{"formula": "melt-quenched amorphous InGaZnO4 (quench rate 3 K/ps)", "case": "O atom (bonded to 1 In, 1 Ga and 2 Zn; 3.35 Å from the defect) at an O vacancy (charge 0; the missing O was bonded to 1 In, 1 Ga and 1 Zn; nearest metals Ga at 1.6 Å, Zn at 1.6 Å, In at 1.9 Å, Ga at 3.5 Å and Ga at 3.6 Å)", "xc": "r²SCAN", "remark": "such values missed their lab check; a learned potential made the glass", "¹⁷O NMR quadrupolar coupling parameter C_Q [MHz]": 2.59, "electric-field-gradient (EFG) asymmetry η": 0.47}
{"formula": "amorphous ternary oxide containing indium and gallium in a mole ratio of 1 to 5", "case": "O atom (bonded to 3 Ga; 2.65 Å from the defect) at an O vacancy (charge 0; the missing O was bonded to 3 Ga; nearest metals Ga at 1.5 Å, Ga at 1.6 Å, Ga at 2.3 Å, In at 3.5 Å and Ga at 3.7 Å)", "xc": "HSE06 on r2SCAN geometries", "remark": "such values missed their lab check; a learned potential made the glass", "¹⁷O NMR quadrupolar coupling parameter C_Q [MHz]": 4.49}
{"formula": "amorphous In-Ga-Zn oxide (In:Ga:Zn = 2:3:1)", "case": "O atom (bonded to 2 In and 1 Ga; 3.11 Å from the defect) at interstitial H (charge -1; as H on metal; nearest metals Zn at 1.7 Å, Zn at 2.0 Å, In at 2.4 Å, In at 2.8 Å and Ga at 3.6 Å)", "xc": "HSE06 on r2SCAN geometries", "remark": "such values missed their lab check; a learned potential made the glass; usually not the lowest form at this charge; includes a lasting rearrangement of the glass", "¹⁷O NMR quadrupolar coupling parameter C_Q [MHz]": 5.95}
{"formula": "amorphous In-Zn oxide (In:Zn = 1:2)", "case": "O atom (bonded to 1 In and 3 Zn; 3.39 Å from the defect) at an O vacancy (charge 0; the missing O was bonded to 2 In and 1 Zn; nearest metals Zn at 1.6 Å, In at 1.7 Å, In at 1.8 Å, In at 3.3 Å and Zn at 3.6 Å)", "xc": "r²SCAN", "remark": "such values missed their lab check; a learned potential made the glass", "¹⁷O NMR quadrupolar coupling parameter C_Q [MHz]": 3.13, "electric-field-gradient (EFG) asymmetry η": 0.83}
{"formula": "amorphous ternary oxide containing indium and zinc in a mole ratio of 5 to 1", "case": "O atom (bonded to 4 In; 3.94 Å from the defect) at an O vacancy (charge +2; the missing O was bonded to 2 In and 2 Zn; nearest metals Zn at 2.3 Å, In at 2.4 Å, In at 2.4 Å, Zn at 2.7 Å and In at 3.8 Å)", "xc": "r²SCAN", "remark": "such values missed their lab check; a learned potential made the glass", "¹⁷O NMR quadrupolar coupling parameter C_Q [MHz]": 2.51, "electric-field-gradient (EFG) asymmetry η": 0.66}
{"formula": "amorphous ternary oxide containing gallium and zinc in a mole ratio of 5 to 1", "case": "O atom (bonded to 2 Ga and 1 Zn; 3.73 Å from the defect) at interstitial H (charge +1; as a hydroxyl; nearest metals Ga at 2.4 Å, Zn at 2.6 Å, Ga at 2.6 Å, Zn at 3.1 Å and Ga at 3.1 Å)", "xc": "HSE06 on r2SCAN geometries", "remark": "such values missed their lab check; a learned potential made the glass; includes a lasting rearrangement of the glass", "¹⁷O NMR quadrupolar coupling parameter C_Q [MHz]": 6.18}
{"formula": "amorphous ternary oxide containing gallium and zinc in a mole ratio of 1 to 1", "case": "O atom (of a hydroxyl; neighbours Ga at 1.95 Å (which has 5 O), Zn at 2.07 Å (5 O); H at 0.976 Å; 0.98 Å from the defect) at an O vacancy holding two H (charge +2; as one H on metal and a hydroxyl; the missing O was bonded to 2 Ga and 1 Zn; nearest metals Ga at 1.5 Å, Zn at 2.4 Å, Ga at 2.5 Å, Zn at 3.1 Å and Zn at 3.3 Å)", "xc": "HSE06 on r2SCAN geometries", "remark": "such values missed their lab check; a learned potential made the glass; the sign means little, as η is near 1", "¹⁷O NMR quadrupolar coupling parameter C_Q [MHz]": 6.15, "electric-field-gradient (EFG) asymmetry η": 0.96}
{"formula": "amorphous oxide with a metal composition of In:Ga:Zn = 1:4:1", "case": "O atom (bonded to 3 Ga; 3.59 Å from the defect) at interstitial H (charge +1; as a hydroxyl; nearest metals Ga at 2.4 Å, Zn at 2.5 Å, Ga at 3.1 Å, Ga at 3.2 Å and Ga at 3.3 Å)", "xc": "r²SCAN", "remark": "such values missed their lab check; a learned potential made the glass; includes a lasting rearrangement of the glass", "¹⁷O NMR quadrupolar coupling parameter C_Q [MHz]": 4.95, "electric-field-gradient (EFG) asymmetry η": 0.29}
{"formula": "amorphous Ga-Zn oxide (Ga:Zn = 2:1)", "case": "O atom (bonded to 3 Ga; 3.67 Å from the defect) at interstitial H (charge -1; as H on metal; nearest metals Ga at 1.6 Å, Zn at 1.8 Å, Ga at 3.0 Å, Ga at 3.1 Å and Ga at 3.2 Å)", "xc": "HSE06 on r2SCAN geometries", "remark": "such values missed their lab check; a learned potential made the glass; usually not the lowest form at this charge; includes a lasting rearrangement of the glass", "¹⁷O NMR quadrupolar coupling parameter C_Q [MHz]": 6.40}
{"formula": "amorphous oxide with a metal composition of In:Ga:Zn = 3:1:1", "case": "O atom (bonded to 2 In and 1 Ga; 3.10 Å from the defect) at interstitial H (charge -1; as a hydroxyl; nearest metals Ga at 2.5 Å, In at 2.7 Å, Ga at 2.7 Å, In at 2.9 Å and Ga at 3.1 Å)", "xc": "HSE06 on r2SCAN geometries", "remark": "such values missed their lab check; a learned potential made the glass; it may ionize in a larger cell; metals trap two of the electrons, and in HSE06 such forms are almost never as stable as charge +1; includes a lasting rearrangement of the glass", "¹⁷O NMR quadrupolar coupling parameter C_Q [MHz]": 4.18}
{"formula": "amorphous In-Ga oxide (In:Ga = 1:1)", "case": "O atom (bonded to 1 In and 2 Ga; 3.32 Å from the defect) at an O vacancy (charge +2; the missing O was bonded to 2 In and 1 Ga; nearest metals In at 2.3 Å, In at 2.4 Å, Ga at 3.3 Å, In at 3.4 Å and In at 3.6 Å)", "xc": "r²SCAN", "remark": "such values missed their lab check; a learned potential made the glass", "¹⁷O NMR quadrupolar coupling parameter C_Q [MHz]": 5.43, "electric-field-gradient (EFG) asymmetry η": 0.44}
{"formula": "amorphous ternary oxide containing indium and gallium in a mole ratio of 3 to 1", "case": "O atom (bonded to 4 In; 2.91 Å from the defect) at interstitial H (charge -1; as H on metal; nearest metals In at 1.8 Å, In at 1.9 Å, Ga at 2.8 Å, In at 3.1 Å and In at 3.4 Å)", "xc": "HSE06 on r2SCAN geometries", "remark": "such values missed their lab check; a learned potential made the glass; usually not the lowest form at this charge", "¹⁷O NMR quadrupolar coupling parameter C_Q [MHz]": 2.67}
{"formula": "amorphous ternary oxide containing gallium and zinc in a mole ratio of 1 to 2", "case": "O atom (bonded to 1 Ga and 2 Zn at 1.84 to 1.86 Å), pristine, quenched model 5", "xc": "r²SCAN", "remark": "such values missed their lab check; a learned potential made the glass", "¹⁷O NMR quadrupolar coupling parameter C_Q [MHz]": 5.50, "electric-field-gradient (EFG) asymmetry η": 0.06}
{"formula": "amorphous oxide with a metal composition of In:Ga:Zn = 1:3:6", "case": "O atom (bonded to 3 Ga; 3.17 Å from the defect) at an O vacancy holding one H (charge -1; as H on metal; the missing O was bonded to 1 Ga and 3 Zn; nearest metals Zn at 1.7 Å, Ga at 1.8 Å, Zn at 2.1 Å, Zn at 2.1 Å and Ga at 3.4 Å)", "xc": "HSE06 on r2SCAN geometries", "remark": "such values missed their lab check; a learned potential made the glass; it may ionize in a larger cell; metals trap two of the electrons, and in HSE06 such forms are almost never as stable as charge +1", "¹⁷O NMR quadrupolar coupling parameter C_Q [MHz]": 4.91}
{"formula": "amorphous oxide with a metal composition of In:Ga:Zn = 2:1:3", "case": "O atom (bonded to 2 In and 1 Zn; 3.27 Å from the defect) at an O vacancy holding one H (charge +1; as H on metal; the missing O was bonded to 4 In; nearest metals In at 2.1 Å, In at 2.2 Å, In at 2.4 Å, In at 2.7 Å and Zn at 3.0 Å)", "xc": "r²SCAN", "remark": "such values missed their lab check; a learned potential made the glass", "¹⁷O NMR quadrupolar coupling parameter C_Q [MHz]": 4.59, "electric-field-gradient (EFG) asymmetry η": 0.55}
{"formula": "amorphous ternary oxide containing gallium and zinc in a mole ratio of 1 to 5", "case": "O atom (bonded to 1 Ga and 3 Zn; 3.31 Å from the defect) at an O vacancy with one H 2.4 Å away (charge -1; as H on metal; the missing O was bonded to 4 Zn; the metals nearest to the vacant site are Zn at 1.6 Å, Zn at 1.6 Å, Zn at 1.8 Å, Zn at 2.3 Å and Zn at 3.2 Å)", "xc": "HSE06 on r2SCAN geometries", "remark": "such values missed their lab check; a learned potential made the glass; the structure isn't a minimum in HSE06; it may ionize in a larger cell; metals trap two of the electrons, and in HSE06 such forms are almost never as stable as charge +1", "¹⁷O NMR quadrupolar coupling parameter C_Q [MHz]": 2.79}
{"formula": "amorphous oxide with a metal composition of In:Ga:Zn = 3:1:2", "case": "O atom (bonded to 3 In and 1 Zn; 3.53 Å from the defect) at an O vacancy holding one H (charge +1; as H on metal; the missing O was bonded to 3 In and 1 Ga; nearest metals Ga at 1.9 Å, In at 2.2 Å, In at 2.3 Å, In at 2.7 Å and Zn at 3.0 Å)", "xc": "HSE06 on r2SCAN geometries", "remark": "such values missed their lab check; a learned potential made the glass", "¹⁷O NMR quadrupolar coupling parameter C_Q [MHz]": -3.41}
{"formula": "amorphous oxide with a metal composition of In:Ga:Zn = 3:2:1", "case": "O atom (bonded to 2 In and 1 Ga at 1.89 to 2.15 Å), pristine, quenched model 8", "xc": "r²SCAN", "remark": "such values missed their lab check; a learned potential made the glass", "¹⁷O NMR quadrupolar coupling parameter C_Q [MHz]": 4.39, "electric-field-gradient (EFG) asymmetry η": 0.32}
{"formula": "amorphous oxide with a metal composition of In:Ga:Zn = 1:1:2", "case": "O atom (bonded to 4 Zn at 1.94 to 2.06 Å), pristine, quenched model 7", "xc": "HSE06 on r2SCAN geometries", "remark": "such values missed their lab check; a learned potential made the glass", "¹⁷O NMR quadrupolar coupling parameter C_Q [MHz]": 2.98}
{"formula": "amorphous oxide with a metal composition of In:Ga:Zn = 2:1:1", "case": "O atom (bonded to 3 In and 1 Ga; 3.79 Å from the defect) at interstitial H (charge +1; as a hydroxyl; nearest metals In at 2.5 Å, In at 2.5 Å, Ga at 2.5 Å, Ga at 2.5 Å and In at 2.9 Å)", "xc": "r²SCAN", "remark": "such values missed their lab check; a learned potential made the glass", "¹⁷O NMR quadrupolar coupling parameter C_Q [MHz]": 2.78, "electric-field-gradient (EFG) asymmetry η": 0.33}
{"formula": "amorphous ternary oxide containing indium and gallium in a mole ratio of 1 to 2", "case": "O atom (bonded to 1 In and 3 Ga; to 1 In and 2 Ga without the defect; 3.77 Å from the defect) at interstitial H (charge -1; as a hydroxyl; nearest metals Ga at 2.3 Å, In at 2.5 Å, In at 2.5 Å, In at 2.8 Å and Ga at 3.1 Å)", "xc": "r²SCAN", "remark": "such values missed their lab check; a learned potential made the glass; metals trap two of the electrons, and in HSE06 such forms are almost never as stable as charge +1; includes a lasting rearrangement of the glass", "¹⁷O NMR quadrupolar coupling parameter C_Q [MHz]": -1.99, "electric-field-gradient (EFG) asymmetry η": 0.19}
{"formula": "amorphous oxide with a metal composition of In:Ga:Zn = 5:1:6", "case": "O atom (bonded to 2 In and 2 Zn; 2.81 Å from the defect) at an O vacancy holding one H (charge -1; as H on metal; the missing O was bonded to 2 In and 2 Zn; nearest metals Zn at 1.8 Å, In at 1.9 Å, In at 1.9 Å, Zn at 2.5 Å and Zn at 3.1 Å)", "xc": "LAK on r2SCAN geometries", "remark": "such values missed their lab check; a learned potential made the glass; the structure isn't a minimum in HSE06; metals trap two of the electrons, and in HSE06 such forms are almost never as stable as charge +1", "¹⁷O NMR quadrupolar coupling parameter C_Q [MHz]": 1.61}
{"formula": "amorphous ternary oxide containing indium and zinc in a mole ratio of 1 to 5", "case": "O atom (bonded to 1 In and 3 Zn; 3.29 Å from the defect) at an O vacancy (charge 0; the missing O was bonded to 1 In and 3 Zn; nearest metals Zn at 1.7 Å, Zn at 1.7 Å, Zn at 1.7 Å, In at 2.5 Å and In at 3.4 Å)", "xc": "HSE06 on r2SCAN geometries", "remark": "such values missed their lab check; a learned potential made the glass", "¹⁷O NMR quadrupolar coupling parameter C_Q [MHz]": 2.63}
{"formula": "amorphous ternary oxide containing indium and zinc in a mole ratio of 2 to 1", "case": "O atom (bonded to 4 In; 3.46 Å from the defect) (the lower in coupling of 2 such) at an O vacancy (charge 0; the missing O was bonded to 2 In and 1 Zn; nearest metals In at 1.5 Å, In at 1.9 Å, Zn at 2.1 Å, Zn at 3.6 Å and In at 3.6 Å)", "xc": "LAK on r2SCAN geometries", "remark": "such values missed their lab check; a learned potential made the glass; includes a lasting rearrangement of the glass", "¹⁷O NMR quadrupolar coupling parameter C_Q [MHz]": -2.64}
{"formula": "amorphous oxide with a metal composition of In:Ga:Zn = 1:2:1", "case": "O atom (bonded to 2 In and 2 Zn; 2.98 Å from the defect) at an O vacancy holding two H (charge +2; as one H on metal and a hydroxyl; the missing O was bonded to 2 Ga and 1 Zn; nearest metals Ga at 1.7 Å, Zn at 2.1 Å, Ga at 2.9 Å, Ga at 3.1 Å and Zn at 3.3 Å)", "xc": "HSE06 on r2SCAN geometries", "remark": "such values missed their lab check; a learned potential made the glass; includes a lasting rearrangement of the glass", "¹⁷O NMR quadrupolar coupling parameter C_Q [MHz]": 1.85}
{"formula": "amorphous oxide with a metal composition of In:Ga:Zn = 1:1:4", "case": "O atom (bonded to 1 In, 1 Ga and 1 Zn; 3.93 Å from the defect) at interstitial H (charge +1; as a hydroxyl; nearest metals Zn at 2.3 Å, Ga at 2.6 Å, Ga at 2.7 Å, In at 2.9 Å and Zn at 2.9 Å)", "xc": "HSE06 on r2SCAN geometries", "remark": "such values missed their lab check; a learned potential made the glass", "¹⁷O NMR quadrupolar coupling parameter C_Q [MHz]": 5.15}
{"formula": "amorphous ternary oxide containing indium and gallium in a mole ratio of 2 to 1", "case": "O atom (bonded to 1 In and 3 Ga; to 1 In and 2 Ga without the defect; 3.89 Å from the defect) at interstitial H (charge -1; as a hydroxyl; nearest metals In at 2.4 Å, In at 2.5 Å, In at 2.5 Å, In at 2.9 Å and Ga at 3.2 Å)", "xc": "r²SCAN", "remark": "such values missed their lab check; a learned potential made the glass; it may ionize in a larger cell; metals trap two of the electrons, and in HSE06 such forms are almost never as stable as charge +1; includes a lasting rearrangement of the glass", "¹⁷O NMR quadrupolar coupling parameter C_Q [MHz]": 3.44, "electric-field-gradient (EFG) asymmetry η": 0.68}
{"formula": "amorphous oxide with a metal composition of In:Ga:Zn = 2:1:2", "case": "O atom (bonded to 1 In and 3 Zn at 1.94 to 2.14 Å), pristine, quenched model 7", "xc": "r²SCAN", "remark": "such values missed their lab check; a learned potential made the glass", "¹⁷O NMR quadrupolar coupling parameter C_Q [MHz]": -3.21, "electric-field-gradient (EFG) asymmetry η": 0.39}